Calculated properties

Ag2In2SeS3 (C2, monoclinic) by r2SCAN+rVV10 with HSE06 band edges -> p-type Fermi-level pinning energy relative to the valence band maximum 0.17 eV, n-type pinning energy below the conduction band minimum -0.11 eV
Sc3InS6 (R3, rhombohedral) by r2SCAN with HSE06 band edges -> p-type Fermi-level pinning energy relative to the valence band maximum 0.72 eV, n-type pinning energy below the conduction band minimum 0.09 eV
Na2Cu4S3 (C2/m, monoclinic) by r2SCAN with HSE06 band edges (remark: only lower bounds) -> p-type Fermi-level pinning energy relative to the valence band maximum -0.63 eV, n-type pinning energy below the conduction band minimum 0.68 eV
Sr2CaO3 (P-3m1, trigonal) by r2SCAN with HSE06 band edges (remark: only lower bounds) -> p-type Fermi-level pinning energy relative to the valence band maximum 0.15 eV, n-type pinning energy below the conduction band minimum -0.19 eV
ordered Mg0.125Zn0.875O (P3m1, trigonal) by r2SCAN with HSE06 band edges -> p-type Fermi-level pinning energy relative to the valence band maximum 0.13 eV, n-type pinning energy below the conduction band minimum -1.64 eV
layered perovskite La2Ti2O7 (P2_1, monoclinic) by r2SCAN with HSE06 band edges (remark: only lower bounds) -> p-type Fermi-level pinning energy relative to the valence band maximum 1.65 eV, n-type pinning energy below the conduction band minimum -0.15 eV
IrSbS (Pbca, orthorhombic) by r2SCAN with HSE06 band edges -> p-type Fermi-level pinning energy relative to the valence band maximum -0.48 eV, n-type pinning energy below the conduction band minimum -0.37 eV
ScInSe2 (R3m, rhombohedral) by r2SCAN+rVV10 with HSE06 band edges -> p-type Fermi-level pinning energy relative to the valence band maximum -0.74 eV, n-type pinning energy below the conduction band minimum 0.40 eV
TmAcWO6 (P312, trigonal) by r2SCAN with HSE06 band edges -> p-type Fermi-level pinning energy relative to the valence band maximum 1.77 eV
KSi2P3 (C2/c, monoclinic) by r2SCAN with HSE06 band edges (remark: only lower bounds) -> p-type Fermi-level pinning energy relative to the valence band maximum -0.19 eV, n-type pinning energy below the conduction band minimum -0.61 eV
RhAs2 (P2_1/c, monoclinic) by r2SCAN with HSE06 band edges -> p-type Fermi-level pinning energy relative to the valence band maximum -0.90 eV, n-type pinning energy below the conduction band minimum -0.81 eV
tetragonal perovskite PbTiO3 by r2SCAN with HSE06 band edges -> p-type Fermi-level pinning energy relative to the valence band maximum 0.27 eV, n-type pinning energy below the conduction band minimum 0.56 eV
scheelite SrWO4 (I4_1/a, tetragonal) by r2SCAN with HSE06 band edges -> p-type Fermi-level pinning energy relative to the valence band maximum 1.23 eV
Hf3ZrO8 (P-1) by r2SCAN with HSE06 band edges (remark: only lower bounds) -> p-type Fermi-level pinning energy relative to the valence band maximum 0.94 eV, n-type pinning energy below the conduction band minimum -0.11 eV
Ba2NdSbO6 (R-3, rhombohedral) by r2SCAN with HSE06 band edges -> p-type Fermi-level pinning energy relative to the valence band maximum 1.01 eV, n-type pinning energy below the conduction band minimum 1.60 eV
alpha-NaFeO2-type SrHfN2 by r2SCAN with HSE06 band edges -> p-type Fermi-level pinning energy relative to the valence band maximum 0.38 eV, n-type pinning energy below the conduction band minimum -1.04 eV
Sr5Ti2N6 (C2/c, monoclinic) by r2SCAN with HSE06 band edges -> p-type Fermi-level pinning energy relative to the valence band maximum 0.82 eV
Ba2Cu2Cd2S5 (C2/m, monoclinic) by r2SCAN with HSE06 band edges -> p-type Fermi-level pinning energy relative to the valence band maximum -0.08 eV, n-type pinning energy below the conduction band minimum 1.13 eV
BaSb2B2O7 (R32) by r2SCAN with HSE06 band edges -> p-type Fermi-level pinning energy relative to the valence band maximum 1.67 eV, n-type pinning energy below the conduction band minimum 0.03 eV
ordered Ga0.875Al0.125As (F-43m, cubic) by r2SCAN with HSE06 band edges -> p-type Fermi-level pinning energy relative to the valence band maximum -0.66 eV, n-type pinning energy below the conduction band minimum -0.31 eV
SrYF5 (C2/c, monoclinic) by r2SCAN with HSE06 band edges (remark: only lower bounds) -> p-type Fermi-level pinning energy relative to the valence band maximum 0.81 eV, n-type pinning energy below the conduction band minimum 1.03 eV
SrGa2Ge2O8 (P2_1/c, monoclinic) by r2SCAN with HSE06 band edges (remark: only lower bounds) -> p-type Fermi-level pinning energy relative to the valence band maximum 2.37 eV, n-type pinning energy below the conduction band minimum 0.32 eV
argutite (GeO2) by r2SCAN with HSE06 band edges -> p-type Fermi-level pinning energy relative to the valence band maximum 0.51 eV
Al2SbAs (P-4m2) by r2SCAN+rVV10 with HSE06 band edges -> p-type Fermi-level pinning energy relative to the valence band maximum -0.49 eV, n-type pinning energy below the conduction band minimum -0.63 eV
Li3BO3 (P21/c) by r2SCAN with HSE06 band edges (remark: only lower bounds) -> p-type Fermi-level pinning energy relative to the valence band maximum 1.10 eV, n-type pinning energy below the conduction band minimum 1.67 eV
half-Heusler NbFeSb by r2SCAN with HSE06 band edges -> p-type Fermi-level pinning energy relative to the valence band maximum 0.01 eV, n-type pinning energy below the conduction band minimum -0.15 eV
Zn3TeS2 (Cc) by r2SCAN with HSE06 band edges -> p-type Fermi-level pinning energy relative to the valence band maximum -0.31 eV, n-type pinning energy below the conduction band minimum 0.19 eV
Te (R-3, rhombohedral) by r2SCAN+rVV10 with HSE06 band edges -> p-type Fermi-level pinning energy relative to the valence band maximum -0.16 eV, n-type pinning energy below the conduction band minimum 0.28 eV
In3PO4 (P63) by r2SCAN with HSE06 band edges -> p-type Fermi-level pinning energy relative to the valence band maximum 0.14 eV
ordered Cd0.2Zn0.8O (I-4m2, tetragonal) by r2SCAN with HSE06 band edges -> p-type Fermi-level pinning energy relative to the valence band maximum 0.11 eV, n-type pinning energy below the conduction band minimum -1.77 eV
Au2O3 (Fdd2) by r2SCAN with HSE06 band edges (remark: only lower bounds) -> p-type Fermi-level pinning energy relative to the valence band maximum -0.40 eV, n-type pinning energy below the conduction band minimum -0.66 eV
SrLa2S2F4 (I4/mmm, tetragonal) by r2SCAN with HSE06 band edges (remark: only lower bounds) -> p-type Fermi-level pinning energy relative to the valence band maximum 0.80 eV, n-type pinning energy below the conduction band minimum -0.48 eV